According to SevenNet-0 (machine-learned potential), rhombohedral NaBiTe2 in R-3m, rhombohedral has a bulk modulus of 27 GPa.